First-principles data

Sn2SSe in Amm2, on the lattice of Pb2SSe by rev-vdW-DF2 => me* 0.14 m_0
GeZrO₄ in Cmmm by PBE => me* 0.36 m_0
Cd₂Mg₂SSeTe₂ in Pmm2, (001) plane strained biaxially by +1%, remaining dimensions unchanged by r2SCAN => me* 0.18 m_0
Pb2TiHfO6 in Amm2, at 1.5 GPa by PBE (remark: doubtful) => me* 1.03 m_0
fluorite-type magnesium fluoride by GLLB-SC => me* 0.58 m_0
GaB₂AsSb₂ in Imm2 by TPSS => me* 0.29 m_0
Zn2InSc3O8 in R-3m by PBEsol => me* 0.34 m_0
MgGeO₂ in Amm2 by rev-vdW-DF2 => me* 0.44 m_0
Zr₃HfO₈ in Amm2, uniaxial ε_[100] = +1.5%, ε⊥ = 0 by PBEsol => me* 0.78 m_0
NbTaK₂O₆ in R3m, (0001) plane strained biaxially by -2.25%, remaining dimensions unchanged by LDA (remark: doubtful: the cell may not be fully relaxed) => me* 0.37 m_0
lithium niobate-type zinc metagermanate by PBEsol => me* 0.22 m_0
Ge3Si3N8 in R3, +1.2% biaxial strain in the (10-10) plane by PBE => me* 0.32 m_0
Al₃Ga₂In₃P₈ in Cm by PBEsol (remark: doubtful) => me* 0.37 m_0
cubic barium zirconate in Pm3̄m, +3% isotropic strain within the (001) plane by AM05 => me* 0.49 m_0
AlBN₂ in Pmm2, under 1 GPa pressure by r²SCAN+D3(BJ) => me* 0.47 m_0
TiSi₂O₆ in C222 by PBEsol (remark: doubtful) => me* 3.11 m_0